Simulation summary

When the point defect Li_Mg in MgO is calculated with DD-RSH-CAM, the nearest-neighbor Li-O distance (charge state +1) is 1.90 Å, the Li dopant offset from the lattice site at q = +1 is 0.33 Å, the nearest-neighbor Li-O distance (charge state 0) is 1.93 Å, the Li dopant offset from the lattice site at q = 0 is 0.24 Å, the nearest-neighbor Li-O distance (charge state -1) is 2.15 Å and the Li dopant offset from the lattice site at q = -1 is 0.02 Å. When cleavage of the Ni(CO)(PF₃)–CO bond in gas-phase Ni(CO)₂(PF₃) is calculated with B2GP-PLYP-D3(BJ)//ωB97X-D3(BJ) (remark: not checked against measurements), the bond dissociation energy at 0 K is 1.85 eV. When vacancy-compensated Gd-doped Pca2₁ Hf₀.₅Zr₀.₅O₂, Gd on 6.25% of cation sites and vacancies on 1.56% of O sites ((111) film, 0% epitaxial strain, one Hf₁₅Zr₁₅Gd₂O₆₃ SQS supercell) is calculated with r²SCAN+rVV10, the effective coordination number around Gd is 6.4, the mean bond length at Gd sites is 2.294 Å, the effective coordination number around Hf is 6.7, the mean bond length at Hf sites is 2.132 Å, the effective coordination number around Zr is 6.6 and the mean bond length at Zr sites is 2.142 Å. When CH3NCCH2 adsorbed on Si-terminated IrSi(011) (axes b < a < c) is calculated with rev-vdW-DF2, the vibrational zero-point energy change accompanying adsorption is 0.1 eV, the q_Bader(ads) is -1.02 e, the change in work function due to adsorption of one adsorbate per 1.57 nm² is -0.57 eV and the highest harmonic wavenumber of the adsorbate is 3037 cm^-1.